Computed values

r²SCAN+rVV10 with HSE06 band edges run on monolayer PtSe2 on Cu(100) (remark: this method failed a lab check: a barrier's change between two contacts, against spectra) finished: electron barrier = 0.934 eV, hole barrier = 0.807 eV
r²SCAN with HSE06 band edges run on Li on Ga2AsSb(001) (remark: this method failed a lab check: a barrier's change between two contacts on one III–V crystal; this method failed a lab check: a barrier's change between two nitrides or other such compounds on Si or Ge) finished: electron barrier = -0.378 eV, hole barrier = 0.790 eV
r²SCAN+rVV10 with HSE06 band edges run on tetragonal AgIn5Se8 (001) covered by fcc Pd (100) (remark: this method failed a lab check: a barrier's change between two metals on one substrate) finished: electron barrier = 0.454 eV, hole barrier = 0.727 eV
r²SCAN+rVV10 with HSE06 band edges run on Rh (001) coating on SrO (001) (rock salt structure) finished: electron barrier = 2.46 eV
r²SCAN+rVV10 with HSE06 band edges run on cubic MgSe (100) covered by tetragonal Mo2B (001) (remark: this method failed a lab check: a barrier's change between two metals on one substrate) finished: electron barrier = -0.580 eV, hole barrier = 3.12 eV
r²SCAN+rVV10 with HSE06 band edges run on hexagonal SrAs (10-10) covered by rhombohedral Pt3Te4 (0001) (remark: this method failed a lab check: a barrier's change between two metals on one substrate) finished: electron barrier = 0.0708 eV, hole barrier = 0.501 eV
r²SCAN+rVV10 with HSE06 band edges run on monolayer WS2 on Cu(100) (remark: this method failed a lab check: a barrier's change between two contacts, against spectra) finished: electron barrier = 0.623 eV, hole barrier = 1.44 eV
r²SCAN+rVV10 with HSE06 band edges run on P4/mmm MnAl(101) on I-42d ZnCN2(100) (remark: this method failed a lab check: a barrier's change between two metals on one substrate) finished: electron barrier = 2.10 eV, hole barrier = 2.82 eV
r²SCAN+rVV10 with HSE06 band edges run on tetragonal BaCu2O2 (100) covered by trigonal ZrTe2 (0001) (remark: this method failed a lab check: a barrier's change between two metals on one substrate) finished: electron barrier = 1.77 eV, hole barrier = 0.815 eV
r²SCAN+rVV10 with HSE06 band edges run on cubic ZrO2 (111) covered by tetragonal WB (001) (remark: this method failed a lab check: a barrier's change between two metals on one substrate) finished: electron barrier = 1.73 eV, hole barrier = 3.27 eV
r²SCAN+rVV10 with HSE06 band edges run on ML InSe on a Fe (110) electrode (remark: the sheet didn't stay whole; this method failed a lab check: a barrier's change between two contacts, against spectra) finished: electron barrier = 0.632 eV, hole barrier = 1.78 eV
r²SCAN+rVV10 with HSE06 band edges run on ML antimonene on a graphite electrode (remark: this method failed a lab check: a barrier's change between two contacts, against spectra) finished: electron barrier = 1.20 eV, hole barrier = 0.272 eV
r²SCAN+rVV10 with HSE06 band edges run on Pt (001) coating on Li2SiO3 (100) (lithium metasilicate structure) finished: electron barrier = 3.83 eV
r²SCAN with HSE06 band edges run on Si (110) contacted by VGe2 finished: electron barrier = 0.333 eV, hole barrier = 0.786 eV
r²SCAN+rVV10 with HSE06 band edges run on monoclinic Bi2Se3O10 (110) covered by bcc Cs (110) (remark: this method failed a lab check: a barrier's change between two metals on one substrate) finished: electron barrier = 1.33 eV, hole barrier = 3.37 eV
r²SCAN with HSE06 band edges run on CdZnTe2 (001) contacted by Sn (remark: this method failed a lab check: a barrier's change between two contacts on one III–V crystal; this method failed a lab check: a barrier's change between two nitrides or other such compounds on Si or Ge) finished: electron barrier = 0.627 eV, hole barrier = 0.850 eV
r²SCAN with HSE06 band edges run on Si (001) contacted by Cr finished: electron barrier = 0.491 eV, hole barrier = 0.628 eV [observed: Cr on Si: Schottky barrier for electrons 0.61 eV (300 K, n-type, approximate), Schottky barrier for holes 0.5 eV (thick diode, I-V)]
r²SCAN+rVV10 with HSE06 band edges run on hexagonal K3P (0001) covered by C15 ScNi2 (111) (remark: this method failed a lab check: a barrier's change between two metals on one substrate) finished: electron barrier = 0.228 eV, hole barrier = 0.645 eV
r²SCAN+rVV10 with HSE06 band edges run on orthorhombic CaSO4 (001) covered by hexagonal TiB2 (0001) (remark: this method failed a lab check: a barrier's change between two metals on one substrate) finished: electron barrier = 2.65 eV, hole barrier = 5.57 eV
r²SCAN+rVV10 with HSE06 band edges run on orthorhombic K2PtS2 (011) covered by fcc Ag (100) (remark: this method failed a lab check: a barrier's change between two metals on one substrate) finished: electron barrier = 0.961 eV, hole barrier = 1.44 eV
r²SCAN+rVV10 with HSE06 band edges run on cubic SiC2N4 (111) covered by hexagonal Ru (0001) (remark: this method failed a lab check: a barrier's change between two metals on one substrate) finished: electron barrier = 2.63 eV, hole barrier = 2.93 eV
r²SCAN+rVV10 with HSE06 band edges run on Ruddlesden-Popper Ba2ZrS4 (001) covered by bcc Na (110) (remark: this method failed a lab check: a barrier's change between two metals on one substrate) finished: electron barrier = -0.856 eV, hole barrier = 2.22 eV
r²SCAN+rVV10 with HSE06 band edges run on kesterite Cu2ZnGeTe4 (001) covered by tetragonal PdHg (111) (remark: this method failed a lab check: a barrier's change between two metals on one substrate) finished: electron barrier = 0.188 eV, hole barrier = 0.201 eV
r²SCAN+rVV10 with HSE06 band edges run on ML antimonene on an Al (100) electrode (remark: this method failed a lab check: a barrier's change between two contacts, against spectra) finished: electron barrier = 0.804 eV, hole barrier = 0.665 eV